r²SCAN run on Ag7Nb8O24 (R3) finished: mass per unit volume = 5.88 g/cc, formation energy ΔEcp relative to the most competing phases = 34 meV per atom, cohesive energy Ec = 5.69 eV atom⁻¹, electronic DOS g(EF) = 0.40 per eV per atom
rev-vdW-DF2 run on Sb2Si15As16S15 (P1) finished: magnetic moment per atom = 0.0 μB/atom
r²SCAN+U+rVV10 run on PdV2F12 (P-1) finished: G = 15 GPa, modulus of elasticity = 38 GPa
HSE06 with spin-orbit coupling where it matters, at 300 K run on Hf2N2Te (Immm), carriers: holes finished: density of states effective mass of holes calculated with the HSE06 hybrid functional = 2.12 m₀
r²SCAN run on Sc2Nb3Al2Si2 (Pnma) finished: magnetic moment per atom = 0.0 μB/atom
r²SCAN run on Li6PuZr2N6 (P-31m) finished: atomic volume = 11 Å^3/atom
r²SCAN+rVV10 run on TmLuO2(O2) (P21/m), (1 1 -1) facet (remark: 4f levels left out) finished: semilocal ionization energy = 5.96 eV, electron affinity χ from a semilocal functional = 1.60 eV
r²SCAN run on BaSc19As13S7 (Pmmm) finished: calculated energy band gap = 0.0 eV